[RPBE ΔSCF on r2SCAN+rVV10 geometries] clean, distorted cubic TaN(100) surface, surface Ta atom (bonded to 5 N, and to Cl and Ta of the adsorbate; 0.5 Å below the adsorbate-free surface's top heavy atom; one of 2 alike) beside intact adsorbed TaCl5, coverage 0.65 × 10¹⁴ cm⁻² (remark: its lab check passed, but had no case like this; the thin slab distorts; the surface is metastable, as it has a lower form; the slab is probably too thin, so it may be 0.4 eV off): core-level Ta 4f7/2 binding-energy shift (relative to the substrate's own line) = -0.19 eV